First-principles data

| Crystal | Space group | Functional | Result |
|---|---|---|---|
| ordered In<sub>0.25</sub>Al<sub>0.75</sub>As<sub>0.25</sub>Sb<sub>0.75</sub> | P3m1 | PET-MAD-S 1.6 (machine-learned potential) | incompressibility 53 GPa |
| W<sub>2</sub>GeP | Cmm2 | optB88-vdW | density of states within about 0.4 eV of the Fermi energy 0.360 states/eV per atom |